tetrataenite (NiFe), ε_biax = +1% in the (110) plane by HSE03 => computed band gap Eg 0.00 eV
wurtz-kesterite Li2ZnGeSe4 by r2SCAN50 => computed band gap Eg 5.21 eV [experiment: band gap = 2.5 eV (monoclinic, approximate value)]
tetragonal RhPt2Zn [I-4m2] by HSE03 => computed band gap Eg 0.00 eV
trigonal SrV2PdO8 [P-3] by LC-ωPBE => computed band gap Eg 8.98 eV
Nb2W2C3 [Imm2] by MS1 => computed band gap Eg 0.00 eV
tetragonal beryllium monoxide [I4/m], ε_biax = +3% in the (001) plane by PBEsol+D3(BJ) => computed band gap Eg 6.04 eV [experiment: unstrained BeO (P63mc): band gap = 10.59 eV (ground-state structure, not zinc-blende; at Γ)]
tetragonal Mg4RhAg [P4/mmm], at 1.5 gigapascals by LAK => computed band gap Eg 0.00 eV
cubic aluminium nitride [F-43m] by DFT-HSE06 => computed band gap Eg 4.58 eV [experiment: band gap = 5.34 eV (zincblende)]
orthorhombic Nb6Mo2WPt3 [Immm] by DFT-HSE06 => computed band gap Eg 0.00 eV
MgCaTe2 [P4/mmm] by DFT-HSE06 => computed band gap Eg 0.74 eV
tetragonal Li2CuNi5 [I4/mmm] by DFT-r2SCAN => computed band gap Eg 0.00 eV
tetragonal HfAgSn2 [P4/mmm] by DFT-PBEsol => computed band gap Eg 0.00 eV